DFT results

When acetylacetone (enol) adsorbed on Ge(100)-(2×1), with one Cl on each dimer atom (coverage 0.78 per nm², intact) is calculated with rev-vdW-DF2//r²SCAN+rVV10 (remark: not checked against measurements), the adsorption energy (negative if bound) is -0.36 eV.

When an interstitial hydrogen atom neighboring an interstitial hydrogen atom (H_i–H_i) in monoclinic hafnium oxide [#14] (charge +1, spin 1/2, about C1 symmetry, nucleus: Hf with 7 O at 2.05 to 2.24 Å, 3.33 Å from the atom with the most spin) is calculated with PBEsol on HSE06 geometries (remark: this charge is never the stable one), the net spin on the atom (in its Voronoi cell) is 0.039 electrons.

When the reaction OH(surface) + HCl(g) → Cl(surface) + H2O(g) on hydroxylated rutile SnO2(110), with 4.7 terminal OH and 4.7 bridging OH per nm², after replacing 4.7 OH per nm² by Cl (1.29 nm² cell) is calculated with RPBE//r²SCAN+rVV10 (remark: not checked against measurements; sensitive to the slab's thickness), the mean reaction energy (from zero up to this coverage) is -0.19 eV and the mean reaction energy (from 2.3 per nm² up to this coverage) is -0.12 eV.

We ran r²SCAN on an interstitial hydrogen atom (H_i) in 4H-silicon carbide (total spin moment of 1 μB in the 0 charge state and 0 μB in the -1 charge state, with a metastable structure in the -1 charge state) (remark: one charge is never the lowest (negative U); such barriers missed their lab check, and real ones can be far lower) and found that its classical capture barrier from the configuration-coordinate curves (electron capture at charge 0) is 0.65 eV, its Marcus capture barrier (electron capture at charge 0) is 0.60 eV and its Marcus capture barrier (hole capture at charge -1) is 0.03 eV.

When the reaction SnCl2(g) + H* → SnHCl2* (insertion in a surface bond) at a surface Si atom on H-terminated Si(001)-(2×1) (simulation cell of area 2.36 nm²) is calculated with HSE06-D3(BJ)//r²SCAN+rVV10 with a CCSD(T) cluster correction (remark: not checked against measurements), the activation barrier (from the adsorbed state) is 1.60 eV, the transition-state energy (relative to the separated reactants) is 0.92 eV, the reverse barrier is 1.44 eV and the overall barrier (largest rise from any state to a later one) is 1.60 eV.

We ran PBE0-D3(BJ)//ωB97X-D3(BJ) on the dissociation of SnH2Br2 into SnHBr2 and H in the gas phase (remark: not checked against measurements) and found that its bond dissociation energy at 0 K is 2.84 eV.

We ran ωB97X-D3(BJ) on gaseous ReBr2⁻ (quintet, anion of: rhenium dibromide) and found that its Hirshfeld charge on the Re atom is -0.21 e, its Hirshfeld charge on each Br atom is -0.39 e, its Hirshfeld spin population on the Re atom is 3.69 and its Hirshfeld spin population on each Br atom is 0.15.

We ran HSE06 on r²SCAN geometries on an O atom (bonded to 1 In, 1 Ga and 2 Zn; 3.54 Å from the defect) at interstitial H (charge +1; as a hydroxyl; nearest metals In at 2.6 Å, In at 2.6 Å, Ga at 2.8 Å, Zn at 3.1 Å and In at 3.1 Å) in low-density non-crystalline InGaZnO4 (mass density 5.53 g/cm³) (remark: such values missed their lab check; a learned potential made the glass; includes a lasting rearrangement of the glass) and found that its quadrupole coupling C_Q of ¹⁷O is 2.85 MHz.